Calculated properties

r2SCAN gives N on O's site with added H near the interface of amorphous SiO2 on amorphous InGaZnO4 (model 2) (depth in a-InGaZnO4 = 3.5 Å, relative to interface 2) (remark: one site in one model; the passivant doesn't stay bonded at the defect; not checked against measurements) a detachment energy of hydrogen as a free atom when the Fermi level lies at the valence band edge of amorphous InGaZnO4 of 4.62 eV.
r2SCAN predicts that a Si vacancy with added H near the interface of SiO2 on Si0.75Ge0.25(001) strained to Si (0.9 angstroms inside the Si0.75Ge0.25 from interface 1) (remark: one site in one model; the defect moves or rebonds away from this site; includes a wider rearrangement of the stack; the passivant doesn't stay bonded at the defect; not checked against measurements) has an energy required to remove the H atom to a free neutral atom at fixed defect charge 0 of 2.99 eV, an energy required to remove the H atom to a free neutral atom at fixed defect charge -1 of 2.98 eV, an E_bind(H) (relative to the isolated atom, εF at the VBM of Si0.75Ge0.25, positive if exothermic) of 2.99 eV, a H binding energy Eb (free-atom reference, positive if bound, EF at Si0.75Ge0.25 midgap) of 2.99 eV and a binding energy relative to an isolated H atom with the Fermi level at the conduction band minimum of Si0.75Ge0.25 (positive = bound) of 2.98 eV.
HISS predicts that N_Si + H near the Si3N4/Si(001) interface (2.1 angstroms inside the silicon from interface 1) (remark: one site in one model; includes a wider rearrangement of the stack; its depth differs with its charge; not checked against measurements) has an energy required to remove the H atom to a free neutral atom at fixed defect charge -1 of 3.08 eV.
r2SCAN gives P on Si's site with added H near the interface of nitrided SiO2 on the polar faces of 4H-SiC (5.8 Å deep on the 4H-SiC side of interface 1, nitrided SiO2/Si-face 4H-SiC(0001)) (remark: one site in one model; not checked against measurements) an energy required to remove the H atom to a free neutral atom at fixed defect charge +1 of -0.16 eV, a H removal energy referenced to the free atom at EF = (Ec + Ev)/2 of 4H-SiC (positive if bound) of 0.31 eV and a H removal energy referenced to the free atom at EF = Ev + Eg of 4H-SiC (positive if bound) of 1.61 eV.
HISS predicts that C on Ga's site with added H near the interface of SiO2 on the polar faces of GaN (Ga-face GaN(0001)/SiO2, interface no. 1, 3.7 Å on the GaN side) (remark: one site in one model; not checked against measurements) has an energy required to remove the H atom to a free neutral atom at fixed defect charge 0 of 3.80 eV and a binding energy relative to an isolated H atom with the Fermi level at the conduction band minimum of GaN (positive = bound) of 3.38 eV.
r2SCAN predicts that an O vacancy with added H near the interface of amorphous HfO2 on amorphous SiO2 (2.0 Å into the amorphous HfO2 from interface 1) (remark: one site in one model; the defect moves or rebonds away from this site; a lower structure may be missing; not checked against measurements) has a hydrogen binding energy (positive when bound, relative to the free atom) for a midgap Fermi level in amorphous HfO2 of 2.54 eV.
r2SCAN gives C on O's site with added H near the interface of amorphous Al2O3 on amorphous InGaZnO4 (0.1 Å into the amorphous InGaZnO4 from interface 2) (remark: one site in one model; the passivant doesn't stay bonded at the defect; its depth differs with its charge; not checked against measurements) an energy required to remove the H atom to a free neutral atom at fixed defect charge +1 of 3.50 eV.
HISS predicts that an As vacancy with added H near the interface of Al2O3 on Ga-terminated GaAs(001) (1.7 Å into the GaAs from interface 1, the upper cation-terminated (001) face of GaAs against Al2O3) (remark: one site in one model; includes a wider rearrangement of the stack; not checked against measurements) has an energy required to remove the H atom to a free neutral atom at fixed defect charge -1 of 1.87 eV.
HISS gives a near-interface V_S–H defect in an a-Al2O3/ML MoS2 stack (located in the single layer of MoS2, 1.5 Å off interface #1) (remark: one site in one model; a broken-symmetry spin state; not checked against measurements) an energy required to remove the H atom to a free neutral atom at fixed defect charge -1 of 2.79 eV.
HSE06 predicts that carbon substituting for oxygen together with added hydrogen near the amorphous HfO2/amorphous InGaZnO4 interface (depth in a-InGaZnO4 = 1.0 Å, relative to interface 2) (remark: one site in one model; includes a wider rearrangement of the stack; not checked against measurements) has an energy required to remove the H atom to a free neutral atom at fixed defect charge +3 of 3.59 eV, an energy required to remove the H atom to a free neutral atom at fixed defect charge +2 of 2.63 eV and an energy required to remove the H atom to a free neutral atom at fixed defect charge +1 of 3.55 eV.
r2SCAN gives B_Si with additional H near the SiO2/Si(001) interface of model 2 (depth in a-SiO2 = 0.6 Å, relative to interface 1) (remark: one site in one model; not checked against measurements) an energy required to remove the H atom to a free neutral atom at fixed defect charge +1 of 1.33 eV, an energy required to remove the H atom to a free neutral atom at fixed defect charge 0 of 3.10 eV, a binding energy Eb with respect to a free H atom (EF at the Si VBM, Eb > 0 if bound) of 3.09 eV, a hydrogen binding energy referenced to the free atom for a Fermi level in the middle of the silicon band gap (positive when bound) of 3.10 eV and a dissociation energy to release a free H atom with the Fermi level at the CBM of Si (positive if bound) of 3.04 eV.